orthorhombic Co₇Ni in #71 by r2SCAN -> electronic density of states near the Fermi level (within about 0.4 eV) 0.867 states/eV per atom, spin polarisation of the electronic states near the Fermi level -69.90 %, largest on-site spin moment 1.952 Bohr magnetons